Calculated properties

We ran r2SCAN on the (100) surface of Zr2RuCd [Fm-3m] (another cut) and found that its specific surface energy is 1.7 J/m². We ran r2SCAN on a (001) slab of Zn$_{2}$Mn$_{6}$N [I4/mmm, No. 139] and found that its specific surface energy is 1.4 J/m². When the (151) surface of ScMgIn [Cmmm] is calculated with r2SCAN, the specific surface energy is 1.1 J/m². We ran r2SCAN on a (102) slab of Fe$_{2}$Mn$_{2}$N [P4/mmm, No. 123] and found that its specific surface energy is 1.9 J/m². When a (100) slab of Pd$_{4}$Nb$_{5}$P$_{4}$ [I4/m, No. 87] is calculated with r2SCAN, the specific surface energy is 1.7 J/m². We ran r2SCAN on a (001) slab of MnBaSi [P4/nmm, No. 129] and found that its specific surface energy is 0.2 J/m². We ran r2SCAN on a (001) slab of Au$_{3}$W$_{2}$Nb$_{4}$Ta$_{6}$ [Cmmm, No. 65] and found that its specific surface energy is 2.5 J/m². When a (111) slab of Os$_{2}$Lu [Fd-3m, No. 227] is calculated with r2SCAN, the specific surface energy is 2.4 J/m². When a (11-20) slab of MoZrP [P-62m, No. 189] is calculated with r2SCAN, the specific surface energy is 2.5 J/m². When the (11-20) surface of LaMgIn [P63/mmc] is calculated with r2SCAN, the specific surface energy is 0.8 J/m². When the (112) surface of tetragonal Mo2B [I4/mcm] is calculated with r2SCAN, the specific surface energy is 3.2 J/m². We ran r2SCAN on the (011) surface of YPd2 [Imma] and found that its specific surface energy is 1.2 J/m². When the (001) surface of Cu3Al [I4/mmm] is calculated with r2SCAN, the specific surface energy is 1.8 J/m². When a (001) slab of Pd$_{3}$B [Pnma, No. 62] is calculated with r2SCAN, the specific surface energy is 1.5 J/m². When a (20-21) slab of GaMgCe [P-62m, No. 189] is calculated with r2SCAN, the specific surface energy is 1.1 J/m². We ran r2SCAN on a (211) slab of B2 GaRh [Pm-3m, No. 221] and found that its specific surface energy is 1.5 J/m². When a (331) slab of pyrochlore Ti$_{2}$Y$_{2}$O$_{7}$ is calculated with r2SCAN, the specific surface energy is 1.3 J/m². We ran r2SCAN on a (10-10) slab of Sn$_{2}$Cd$_{3}$AgLa$_{3}$ [P-62m, No. 189] and found that its specific surface energy is 0.9 J/m². When a (112) slab of Ga$_{2}$Cu$_{2}$Y [I4/mmm, No. 139] is calculated with r2SCAN, the specific surface energy is 1.4 J/m². When a (150) slab of NiWB [Cmcm, No. 63] (NM calculation) is calculated with r2SCAN, the specific surface energy is 2.9 J/m². When the (101) surface of HfPdP [Pnma] is calculated with r2SCAN, the specific surface energy is 1.6 J/m². When the (111) surface of ScOs [Pm-3m] is calculated with r2SCAN, the specific surface energy is 2.1 J/m². When a (110) slab of perovskite-type Rh$_{3}$ScB is calculated with r2SCAN, the specific surface energy is 2.3 J/m². We ran r2SCAN on the (110) surface of ZrPd2Cd [Fm-3m] and found that its specific surface energy is 1.4 J/m².